DFT results

Task: estimate the rigid-ion Morse (force field) result for MgZnO$_{2}$ (R$\bar{3}$m) (biaxially strained by +1.6% in the (0001) plane).
Answer: ΔE vs. the undeformed cell 5.261 meV atom⁻¹ and average in-plane stress (tensile positive) 5.521 GPa

Task: estimate the DFT-LDA result for Al2Sc4InGaN8 (Cmmm) (remark: doubtful: it includes the strain energy of another functional's geometry).
Answer: ΔH$_{f}$ -1.47 eV atom⁻¹